Computed values

HSE06 run on MnFeAlGaF10 [Cm] (remark: doubtful: it includes the strain energy of another functional's geometry) finished: excess enthalpy over a mechanical mixture of C2/m MnFeGa2F10 and C2/m MnFeAl2F10 = 3.506 meV atom⁻¹